Calculated properties

* pristine CoSi₂(111) terminated by a complete Si–Co–Si triple layer, surface Co atom (bonded to 7 Si, and to S of the adsorbate; 0.3 Å below the adsorbate-free surface's top heavy atom) beside intact adsorbed H2S, coverage 0.91 × 10¹⁴ cm⁻²: r2SCAN ΔSCF on r2SCAN+rVV10 geometries (remark: its lab check passed, but had no case like this; its calibration, in a metal, may not carry over; at best metastable, as a reacted form is lower) binding energy of the Co 2p3/2 photoemission line (zero at the Fermi level, calibrated using one measured line) 778.39 eV
* bare Co(0001), surface Co atom (bonded to H and 9 Co, and to 2 B of the adsorbate; level with the adsorbate-free surface's top heavy atom) beside reacted B2H6 (split into B2H5 (on Co) and H (on Co)), coverage 1.19 per nm²: RPBE ΔSCF on r2SCAN+rVV10 geometries (remark: its lab check passed, but had no case like this; its calibration, in a metal, may not carry over; other products may be lower; about the mean of a spin-split line) binding energy of the Co 2p3/2 photoemission line (zero at the Fermi level, calibrated using one measured line) 778.38 eV